Task: estimate the r2SCAN result for the interface between HfGa3 and Ge(001).
Answer: γ_int 1.09 J m-2

Q: What does r2SCAN+rVV10 with HSE06 band edges give for CuZn(110)/layered boron nitride-type BN(0001)?
A: The Schottky barrier height for electrons is 3.26 eV.

Task: estimate the r2SCAN+rVV10 with HSE06 band edges result for TaN(10-10) [P-62m] on top of ScAlN2(100) [Pmc2_1] [wurtzite (11-20)] (remark: this method failed a lab check: a barrier's change between two metals on one substrate).
Answer: Schottky barrier height for electrons 1.46 eV and Schottky barrier height for holes 2.75 eV

Task: estimate the r2SCAN+rVV10 result for the Th(100) [Fm-3m]/SrMoO4(001) [I4_1/a] interface.
Answer: shortest interatomic distance across the interface 2.29 Å and interface dipole potential 0.20 eV

Task: estimate the r2SCAN+rVV10 with HSE06 band edges result for MgO(100) [Fm-3m] on an YNiSb(100) [F-43m] substrate.
Answer: VBM of MgO relative to YNiSb -3.88 eV and CBM of MgO relative to YNiSb 2.41 eV

Q: What does r2SCAN+rVV10 with HSE06 band edges give for F-43m AlP(110) on Fm-3m GeTe(100)?
A: The VBM of AlP relative to GeTe is -1.98 eV and the CBM of AlP relative to GeTe is 0.00 eV.

Task: estimate the HSE06 result for Si(110)/MoSi2(001) heterointerface with Bi atoms occupying Si sites (impurity sheet density 1.59×10¹⁴ cm⁻²) (remark: the contact is strongly strained; an idealized interface; the same calculation in r2SCAN failed its lab check).
Answer: relative energy when substituting for Si in the bulk-like region of Si (main interface site = 0) 1.15 eV, energy at the substitutional site in the second Si atomic layer relative to the main interface site 0.19 eV, energy difference ΔE for Si-site substitution in the first Si atomic layer, measured from the main interface site 0.00 eV and ΔE (substituting for Si in bulk MoSi2, relative to the main interface site) 2.80 eV

Task: estimate the r2SCAN result for the interface between Ti2N and CdTe(001).
Answer: γ_int 1.42 J m-2